Simulation summary

compound & symmetry & case & functional & remark & γ_surf [J/m^2] & measured \\
\hline
Zn2Sb3As (0 0 1) & P41, No. 76 & - & r2SCAN meta-GGA & - & 0.31 & - \\
TcTi3Zr5 (10-10) & R3, No. 146 & - & r2SCAN meta-GGA & - & 1.84 & - \\
Y2ScAlO & P4/mmm & (110) surface & r2SCAN meta-GGA & - & 1.35 & - \\
MnNi4Al2Si & R-3m & (01-18) surface & r2SCAN meta-GGA & - & 1.60 & - \\
Y2MnCo3 & R-3m & (20-25) surface & r2SCAN meta-GGA & - & 1.42 & - \\
Ni3CoH8 (1 1 0) & Pm-3m, No. 221 & spin-paired calculation & DFT (PBEsol) & - & 1.11 & - \\
Mo4N2H (1 0 0) & I-4m2, No. 119 & - & r2SCAN meta-GGA & - & 1.75 & - \\
BeZn3Si2O8 (10-11) & R3, No. 146 & - & r2SCAN meta-GGA & - & 1.30 & - \\
V5MnCl12 (0 0 1) & C2/m, No. 12 & - & r2SCAN+U+rVV10 & - & 0.11 & - \\
In3SbTe3 (2 0 -1) & Cm, No. 8 & - & r2SCAN+rVV10 & may be polar & 0.45 & - \\
ScSbO4 (1 1 2) & I-4m2, No. 119 & - & r2SCAN meta-GGA & - & 1.36 & - \\
CdZnSiAs2S & Cmc21 & (130) surface & r2SCAN meta-GGA & - & 0.45 & - \\
Ga3AlSb2As2 & P-4m2 & (212) surface & r2SCAN+rVV10 & - & 0.87 & - \\
Y4ZrRuRhN & C2 & (30-1) surface & DFT (PBEsol) & - & 1.42 & - \\
HgZn3S4 & P-43m & (100) surface & r2SCAN+rVV10 & - & 0.81 & - \\
SC16 gallium arsenide (1 0 0) & - & - & r2SCAN+rVV10 & - & 0.72 & GaAs (zinc-blende, F-43m): surface energy = 0.86 J/m² ((110) face) \\
Sn2BiTe3 (0 2 1) & Cmcm, No. 63 & - & r2SCAN+rVV10 & - & 0.33 & - \\
MoTiB4 (0 1 1) & Immm, No. 71 & - & r2SCAN meta-GGA & - & 2.07 & - \\
GaSb3O6 (0 0 1) & P21, No. 4 & - & r2SCAN+rVV10 & - & 0.34 & - \\
Nb2Ti3C3N2 (10-17) & R-3m, No. 166 & - & r2SCAN meta-GGA & - & 1.88 & - \\
ZnPrRbS3 (0 1 3) & Pnma, No. 62 & - & r2SCAN+rVV10 & - & 0.67 & - \\
defect chalcopyrite HgGa2Se4 & I-4 & (102) surface & r2SCAN+rVV10 & - & 0.57 & - \\
RhAlSr2O6 (2 0 1) & Cm, No. 8 & - & r2SCAN meta-GGA & - & 1.17 & - \\
HgAg2Cl4 (1 1 1) & Cmmm, No. 65 & - & r2SCAN+rVV10 & - & 0.29 & - \\
InPtSc (11-21) & P-62m, No. 189 & - & r2SCAN meta-GGA & - & 1.24 & - \\
Sn3Ti2O10 (1 0 0) & Cmm2, No. 35 & - & r2SCAN meta-GGA & - & 1.05 & - \\
YGe2Si (0 2 1) & Cmcm, No. 63 & - & r2SCAN+rVV10 & - & 1.12 & - \\
Be3TeSe2 (1 1 0) & Cmc21, No. 36 & - & r2SCAN+rVV10 & - & 0.57 & - \\
Sr2CaWO6 & P21/c & (10-2) surface & r2SCAN meta-GGA & - & 1.20 & - \\
Cs2RbBi2NbV2O12 & C2/c & (010) surface & DFT (PBEsol) & - & 0.30 & - \\
spinel cadmium aluminate (3 3 1) & Fd-3m, No. 227 & - & r2SCAN meta-GGA & may be polar & 1.62 & - \\
Sn5TeS4 (1 3 0) & Cmc21, No. 36 & - & r2SCAN meta-GGA & - & 0.18 & - \\